compound	system	functional	remark	second-layer segregation energy relative to the ninth layer, negative if favourable [eV]	energy to move the atom from the ninth to the third atomic layer in the trough between dimer rows, negative if favourable [eV]	segregation energy L9 → L4 (between dimer rows), negative if segregation is favoured [eV]	energy to move the atom from the ninth to the fourth atomic layer below a dimer row, negative if favourable [eV]	E$_{seg}$ (9th → 6th atomic layer), negative when favorable [eV]
clean Si(001)-2×1, with its top layer of P	neutral Sb atom on Si's site, 2.36 nm² cell	rev-vdW-DF2//r2SCAN+rVV10	r2SCAN+rVV10 missed its lab check; a carrier lies partly on the slab's underside; a state is metallic, and so sensitive to the k-mesh	-0.53	-0.25	-0.15	0.16	0.01